Computed values

Formula; Symmetry; Theory; Result
ScMg₅Pd₂; Immm; r2SCAN; "imaginary part of the interband dielectric function at 0.5 eV 99; imaginary part of the interband dielectric function at 0.75 eV 83; imaginary part of the interband dielectric function at 1 eV 38; imaginary part of the interband dielectric function at 1.25 eV 19; imaginary part of the interband dielectric function at 1.5 eV 16; imaginary part of the interband dielectric function at 2 eV 10"
Ta₅Ru₆Sb; Immm; r2SCAN; "imaginary part of the interband dielectric function at 0.5 eV 29; imaginary part of the interband dielectric function at 0.75 eV 24; imaginary part of the interband dielectric function at 1 eV 29; imaginary part of the interband dielectric function at 1.25 eV 30; imaginary part of the interband dielectric function at 1.5 eV 29; imaginary part of the interband dielectric function at 2 eV 28"
ZrS; P4/nmm; r2SCAN; "imaginary part of the interband dielectric function at 3 eV 6.6; imaginary part of the interband dielectric function at 5 eV 5.0"
Ni₈In₂P; P4/mmm; r2SCAN; "imaginary part of the interband dielectric function at 3 eV 9.6; imaginary part of the interband dielectric function at 5 eV 6.9"
MgRhGa; P6̄2m; r2SCAN; "imaginary part of the interband dielectric function at 3 eV 9.6; imaginary part of the interband dielectric function at 5 eV 6.5"
LaRh₆Sb₄; P6̄m2; r2SCAN; "imaginary part of the interband dielectric function at 0.5 eV 29; imaginary part of the interband dielectric function at 0.75 eV 27; imaginary part of the interband dielectric function at 1 eV 23; imaginary part of the interband dielectric function at 1.25 eV 22; imaginary part of the interband dielectric function at 1.5 eV 23; imaginary part of the interband dielectric function at 2 eV 22"
MoRu; C2/m; r2SCAN; "imaginary part of the interband dielectric function at 3 eV 31; imaginary part of the interband dielectric function at 5 eV 15"
ScHf₇Zr₂; Cmmm; r2SCAN; "imaginary part of the interband dielectric function at 0.5 eV 81; imaginary part of the interband dielectric function at 0.75 eV 49; imaginary part of the interband dielectric function at 1 eV 37; imaginary part of the interband dielectric function at 1.25 eV 27; imaginary part of the interband dielectric function at 1.5 eV 26; imaginary part of the interband dielectric function at 2 eV 21"